- tetragonal Ag3 Sn1 (#139), (101) surface, terminated by half a layer of Ag over Ag and Sn: r²SCAN work function 4.26 eV